DFT results

The reaction [C4H9S]* + MoO2Br2 → Br* + [C4H9S]MoO2Br* at a full inhibitor layer of butanethiol (bound by BuSH → C4H9S* + ½ H2; 5.6 per nm²), less one molecule per cell, on bare TiN(100) (1.78 nm² cell, gas at 10 Pa) was studied in transition-state theory on optB88-vdW//r2SCAN+rVV10 (remark: not checked against measurements; a higher saddle may lie on the way; from a constrained structure, not a true saddle; in the adsorbed product the ligand only bridges to the surface; its electronic state is in doubt; other bonds change too; the product can fall back, so it assumes a further step that takes 1 s; the reference layer relaxed to a lower form; the top is only an upper limit; the top may be a constrained point on the way into the layer; the top of the way in, as none of the reaction's own was located; with estimated vibrations), where its base-10 logarithm of the per-site net rate in s⁻¹ at 250 °C, assuming no competing reactions equals -3.7 and its base-10 logarithm of the per-site net rate in s⁻¹ at 400 °C, assuming no competing reactions equals -3.3. Within transition-state theory on HSE06-D3(BJ)//r2SCAN+rVV10, the reaction O-H* + Hf(NMe2)4 → O-Hf(NMe2)3* + HNMe2 (Hf(NMe2)4 = tetrakis(dimethylamido)hafnium) at a full inhibitor layer of bis(dimethylamino)dimethylsilane (bound by SiMe2(NMe2)2 + H* → SiC4H12N* + C2H7N; 2.8 per nm²) on wz-CoO(0001) with 5.7 bridging OH nm⁻², as a model of the native oxide on cobalt (1.40 nm² cell, gas at 10 Pa) (remark: not checked against measurements; from a constrained structure, not a true saddle; with estimated vibrations) is found to have a log10 k_fwd (k_fwd in s⁻¹, adsorbed reactant) at 250 °C of -46.0. The reaction O-H* + SiMe2(C2H4CF3)(NMe2) → O-SiMe2(C2H4CF3)* + HNMe2 (SiMe2(C2H4CF3)(NMe2) = (dimethylamino)dimethyl(3,3,3-trifluoropropyl)silane) on a-HfO2 with a surface OH coverage of 6.7 per nm² (1.19 nm² cell) was studied in HSE06-D3(BJ)//r2SCAN+rVV10 (remark: r2SCAN+rVV10 missed its lab check on barriers; a higher saddle may lie on the way; one patch of a glass that a learned potential made), where its activation barrier from the adsorbed state equals 0.96 eV and its transition-state energy relative to the separated reactants equals -0.47 eV. Within transition-state theory on HSE06-D3(BJ)//r2SCAN+rVV10, the reaction Ru(tmm)(CO)3 → Ru(tmm)(CO)2* + CO (Ru(tmm)(CO)3 = tricarbonyl(trimethylenemethane)ruthenium) at a full inhibitor layer of bis(dimethylamino)dimethylsilane (bound by SiMe2(NMe2)2 + H* → SiC4H12N* + C2H7N; 2.0 per nm²), less one molecule per cell, on amorphous MoO3 with 4.1 × 10¹⁴ OH/cm² (model of Mo native oxide) (1.46 nm² cell, gas at 10 Pa) (remark: not checked against measurements; an unconfirmed saddle; one patch of a glass that a learned potential made; with estimated vibrations) is found to have a base-10 logarithm of the per-site net rate in s⁻¹ at 150 °C, assuming no competing reactions of -13.5, a base-10 logarithm of the per-site net rate in s⁻¹ at 250 °C, assuming no competing reactions of -10.9 and a base-10 logarithm of the per-site net rate in s⁻¹ at 350 °C, assuming no competing reactions of -9.1. The reaction Si-H* + HfCl4 → Si-HfCl3* + HCl on Si(110), with one H on each top Si atom (1.25 nm² cell) was studied in r2SCAN+rVV10 (remark: this method missed its lab check on barriers), where its activation barrier from the adsorbed state equals 2.10 eV and its transition-state energy relative to the separated reactants equals 1.73 eV. Within transition-state theory on r2SCAN+rVV10, (tert-butyl)phosphine adsorbed on unpassivated, adsorbate-free p(2x2) Ge(100) with asymmetric surface dimers (1.28 nm² cell) is found to have an Arrhenius desorption activation energy of the intact molecule at 250 °C of 1.43 eV, a log10 of the pre-exponential factor for molecular desorption in s⁻¹ at 250 °C of 17.1, a log10(k_des/s⁻¹) for molecular desorption at 150 °C of 0.1, a log10(k_des/s⁻¹) for molecular desorption at 250 °C of 3.4, a log10(k_des/s⁻¹) for molecular desorption at 350 °C of 5.6 and a log10(k_des/s⁻¹) for molecular desorption at 450 °C of 7.2. Bis(ethylcyclopentadienyl)ruthenium adsorbed on a full inhibitor layer of (3-aminopropyl)triethoxysilane (bound by APTES → SiC9H22NO3* + ½ H2; 1.3 per nm²), less one molecule per cell, on clean ruthenium (0001) surface (1.57 nm² cell) was studied in transition-state theory on optB88-vdW//r2SCAN+rVV10 (remark: not checked against measurements; with estimated vibrations), where its Arrhenius desorption activation energy of the intact molecule at 250 °C equals 1.68 eV, its log10(k_des/s⁻¹) for molecular desorption at 150 °C equals -1.6, its log10(k_des/s⁻¹) for molecular desorption at 250 °C equals 2.3 and its log10(k_des/s⁻¹) for molecular desorption at 350 °C equals 4.9. Within transition-state theory on r2SCAN+rVV10, the reaction Si(NCO)4 → Si(NCO)3* + NCO* at a full inhibitor layer of aniline (bound by aniline → C6H6N* + ½ H2; 5.4 per nm²), less one molecule per cell, on clean copper (111) surface (1.48 nm² cell, gas at 10 Pa) (remark: not checked against measurements; a higher saddle may lie on the way; a surface atom is drawn up, over an unknown barrier; an unconfirmed saddle; the product can fall back, so it assumes a further step that takes 1 s; with estimated vibrations) is found to have a base-10 logarithm of the per-site net rate in s⁻¹ at 150 °C, assuming no competing reactions of -34.4, a base-10 logarithm of the per-site net rate in s⁻¹ at 250 °C, assuming no competing reactions of -30.6 and a base-10 logarithm of the per-site net rate in s⁻¹ at 350 °C, assuming no competing reactions of -27.9. Within transition-state theory on optB88-vdW//r2SCAN+rVV10, the reaction C6H15Si* + H2O → C6H16OSi + H* at a full inhibitor layer of butyl(dimethylamino)dimethylsilane (bound by SiMe2(nBu)(NMe2) + H* → SiC6H15* + C2H7N; 2.1 per nm²) on amorphous SiO2 with 4.1 OH per nm² (1.45 nm² cell, gas at 10 Pa) (remark: r2SCAN+rVV10 missed its lab check on layers' densities and losses; a higher saddle may lie on the way; one patch of a glass that a learned potential made; the slab has a lower form) is found to have a base-10 logarithm of the per-site net rate in s⁻¹ at 150 °C, assuming no competing reactions of -11.1, a base-10 logarithm of the per-site net rate in s⁻¹ at 250 °C, assuming no competing reactions of -9.0, a base-10 logarithm of the per-site net rate in s⁻¹ at 350 °C, assuming no competing reactions of -7.5 and a base-10 logarithm of the per-site net rate in s⁻¹ at 450 °C, assuming no competing reactions of -6.4. Within rev-vdW-DF2//r2SCAN+rVV10, tricarbonyl(1,3-cyclohexadiene)ruthenium adsorbed on bare Co(0001) (0.84 nm² cell) (remark: this method missed its lab check on desorption) is found to have an energy of molecular adsorption, with negative values meaning bound of -2.60 eV. Within transition-state theory on rev-vdW-DF2//r2SCAN+rVV10, MoO2Cl2 adsorbed on a full inhibitor layer of (dimethylamino)trimethylsilane (bound by SiMe3(NMe2) → SiC5H14N* + ½ H2; 1.9 per nm²) on uncovered cubic TaN(100) in a distorted form (1.54 nm² cell, gas at 10 Pa) (remark: not checked against measurements; its electronic state is in doubt; the ideal slab's distortion is peculiar to this cell; with estimated vibrations) is found to have a base-10 logarithm of the equilibrium fractional coverage of the intact adsorbate at 400 °C, without reactions of 0.0. The reaction [C4H9S]* + Ru(tmm)(CO)3 → [C4H9S]Ru(tmm)(CO)2* + CO (Ru(tmm)(CO)3 = tricarbonyl(trimethylenemethane)ruthenium) at a full inhibitor layer of butanethiol (bound by BuSH → C4H9S* + H*; 4.4 per nm²) on bare NiSi(010) slab cut from the Pnma cell with b as its shortest edge (1.13 nm² cell) was studied in optB88-vdW//r2SCAN+rVV10 (remark: not checked against measurements; the slab has a lower form), where its energy change of reaction from isolated reactants to adsorbed products equals 1.17 eV and its ΔE, separated reactants → separated products equals 1.84 eV. HfCl4 adsorbed on a full inhibitor layer of aniline (bound by aniline → aniline*; 0.9 per nm²) on amorphous Al2O3 with 7.2 F per nm² (1.11 nm² cell) was studied in r2SCAN+rVV10 (remark: one patch of a glass that a learned potential made; the slab has a lower form), where its closest Hf···F contact, Hf of the molecule to F of the surface equals 2.21 angstrom, its h(Hf) of the precursor above the uppermost heavy atom of the unperturbed layer equals 0.6 angstrom and its Bader charge of the adsorbate equals -0.04 e. The reaction Hf(NMe2)4 → C8H23HfN4* + H* (by C-H scission; Hf(NMe2)4 = tetrakis(dimethylamido)hafnium) at a full inhibitor layer of benzoic acid (bound by PhCOOH → C7H5O2* + ½ H2; 2.0 per nm²), less one molecule per cell, on bare W(110) (1.48 nm² cell) was studied in r2SCAN+rVV10, where its C–H distance between the reacting atoms in the transition state equals 1.49 angstrom, its H–W distance between the reacting atoms in the transition state equals 1.80 angstrom and its C–W distance between the reacting atoms in the transition state equals 2.36 angstrom. The reaction N-[C6H12BO2]* + Hf(NMe2)4 → N-Hf(NMe2)3* + [C6H12BO2]NMe2 (Hf(NMe2)4 = tetrakis(dimethylamido)hafnium) at a full inhibitor layer of pinacolborane (bound by HBpin + H* → BC6H12O2* + H2; 1.7 per nm²), less one molecule per cell, on amorphous Si3N4 surface with 4.3 NH2 nm⁻² and 4.3 NH nm⁻² (1.16 nm² cell, gas at 10 Pa) was studied in transition-state theory on rev-vdW-DF2//r2SCAN+rVV10 (remark: not checked against measurements; crowded by its periodic images; its edge-sharing tetrahedra may be unusually reactive; one patch of a glass that a learned potential made; the slab has a lower form; with estimated vibrations), where its base-10 logarithm of the per-site net rate in s⁻¹ at 150 °C, assuming no competing reactions equals -25.0, its base-10 logarithm of the per-site net rate in s⁻¹ at 250 °C, assuming no competing reactions equals -21.7 and its base-10 logarithm of the per-site net rate in s⁻¹ at 350 °C, assuming no competing reactions equals -19.4. Within transition-state theory on r2SCAN+rVV10, the reaction MoCl5 → MoCl4* + Cl* at a full inhibitor layer of aniline (bound by aniline → C6H6N* + H*; 3.6 per nm²), less one molecule per cell, on bare CoSi2(111), ending in a Si-Co-Si trilayer (1.10 nm² cell, gas at 10 Pa) (remark: not checked against measurements; from a constrained structure, not a true saddle; with estimated vibrations) is found to have an activation energy for reaction out of the adsorbed state from the Arrhenius equation at 400 °C of 0.70 eV, a base-10 logarithm of the Arrhenius A factor for reaction from the adsorbed precursor state in s⁻¹ at 400 °C of 13.2, a log10 k_fwd (k_fwd in s⁻¹, adsorbed reactant) at 400 °C of 7.9, a log10(k_rev/s⁻¹) at 400 °C of 1.5 and a log10 of the reactive sticking probability at 400 °C of 0.0. The reaction Mo(C6H6)* + H2 → Mo(H2)* + C6H6 on amorphous WO3 with 4.1 OH per nm² (a model of tungsten's native oxide), carrying the product of Mo(C6H6)2 → Mo(C6H6)* + C6H6 (1.46 nm² cell) was studied in optB88-vdW//r2SCAN+rVV10 (remark: not checked against measurements; one patch of a glass that a learned potential made; the precursor's own reaction is doubtful; the reference surface relaxed to a lower form), where its ΔE, separated reactants → separated products equals 1.18 eV. Mo(CO)6 adsorbed on a full inhibitor layer of N,N-dimethylaniline (bound by PhNMe2 → C8H10N* + ½ H2; 2.0 per nm²), less one molecule per cell, on bare Mo(110) (1.54 nm² cell) was studied in r2SCAN+rVV10 (remark: the adsorbed molecule has taken so much charge that it has all but reacted), where its closest C···Mo contact, C of the molecule to Mo of the surface equals 2.11 angstrom, its h(Mo) of the precursor above the uppermost heavy atom of the unperturbed layer equals -0.7 angstrom and its Bader charge of the adsorbate equals -3.52 e. Within rev-vdW-DF2//r2SCAN+rVV10, the reaction [C6H5N]H* + Hf(NMe2)4 → [C6H5N]Hf(NMe2)3* + HNMe2 (Hf(NMe2)4 = tetrakis(dimethylamido)hafnium) at a full inhibitor layer of aniline (bound by aniline + OH* → C6H6N* + H2O; 3.3 per nm²) on hydroxylated hexagonal La2O3(0001) (10.0 OH/nm²) (1.20 nm² cell) (remark: not checked against measurements; other bonds change too; the slab has a lower form; the surface has many forms, and lower ones may exist) is found to have an energy change of reaction from isolated reactants to adsorbed products of 0.99 eV and a ΔE, separated reactants → separated products of 0.67 eV. Tetrakis(dimethylamido)hafnium adsorbed on a full inhibitor layer of (dimethylamino)trimethylsilane (bound by SiMe3(NMe2) + H* → SiC3H9* + C2H7N; 2.3 per nm²) on hydroxylated rutile SnO2(110) surface, terminal OH density 4.7 nm⁻² and bridging OH density 4.7 nm⁻² (1.29 nm² cell, gas at 10 Pa) was studied in transition-state theory on optB88-vdW//r2SCAN+rVV10 (remark: not checked against measurements; sensitive to the slab's thickness; with estimated vibrations), where its base-10 logarithm of the equilibrium fractional coverage of the intact adsorbate at 250 °C, without reactions equals -8.0. The reaction MoO2Br* + H2 → MoHOBr(OH)* on hydroxylated monoclinic ZrO2 (-111) surface, 4.5 bridging OH/nm², with the reaction product of O-H* + MoO2Br2 → O-MoO2Br* + HBr (1.33 nm² cell) was studied in r2SCAN+rVV10, where its atoms-in-molecules (AIM) charge of the reacting Mo atom at the transition state equals 2.57 e and its atoms-in-molecules (AIM) charge of the reacting O atom at the transition state equals -1.09 e. Within transition-state theory on HSE06-D3(BJ)//r2SCAN+rVV10, the reaction Ge-H* + SiCl4 → Ge-Cl* + SiHCl3 on hydrogen-passivated Si0.5Ge0.5(100)-(2×1) surface with a single H on every dimer atom (1.22 nm² cell, gas at 10 Pa) (remark: not checked against measurements; one random arrangement of the alloy) is found to have a log10 of the desorption rate constant of the gaseous product in s⁻¹ at 250 °C of 12.9. Within transition-state theory on optB88-vdW//r2SCAN+rVV10, the reaction MoO2Cl2 → MoO2Cl* + Cl* at a full inhibitor layer of aniline (bound by aniline + OH* → C6H6N* + H2O; 4.9 per nm²), less one molecule per cell, on wurtzite-phase ZnO(0001) hydroxylated to a coverage of 5.6 bridge-bonded OH per nm² (1.44 nm² cell, gas at 10 Pa) (remark: not checked against measurements; from a constrained structure, not a true saddle; the polar slab has an unscreened field; the top may be a constrained point on the way into the layer; the top of the way in, as none of the reaction's own was located; with estimated vibrations) is found to have a log10 k_fwd (k_fwd in s⁻¹, adsorbed reactant) at 400 °C of 9.0. Within transition-state theory on HSE06-D3(BJ)//r2SCAN+rVV10, MoO2Cl2 adsorbed on GaN(0001) with 3/4 ML OH and 1/4 ML H2O on the top-layer Ga atoms (1.05 nm² cell, gas at 10 Pa) (remark: not checked against measurements; includes a rearrangement of the surface; the polar slab has an unscreened field; the slab has a lower form) is found to have a base-10 logarithm of the equilibrium fractional coverage of the intact adsorbate at 250 °C, without reactions of -0.4.